Compound  Method  Remark  Minimum activation energy for surface diffusion by hopping [eV]
Cu adatom on Cu(111), 3% biaxial compression  r2SCAN+rVV10  not checked against measurements  0.041
single Pt atom adsorbed on a two-monolayer pseudomorphic Pt film on Ru(0001)  r2SCAN+rVV10  not checked against measurements; the added element's arrangement is assumed  0.269